First-principles data

compound & symmetry & functional & result \\
\hline
K2Cr3Cl2F6 & P21/c & r²SCAN+U & largest spin moment within a sphere 3.09 μB; best other order less best altermagnet -3.2 meV per magnetic atom \\
KGdO$_{2}$ & R$\bar{3}$m, no. 166 & r²SCAN & largest spin moment within a sphere 6.86 μB \\
Cs$_{2}$MgMnCl$_{6}$ & Fm$\bar{3}$m, no. 225 & r²SCAN+U+rVV10 & largest spin moment within a sphere 4.51 μB \\
Rb$_{2}$PuI$_{2}$Br$_{4}$ & C2/m, no. 12 & r²SCAN+U & largest spin moment within a sphere 4.10 μB \\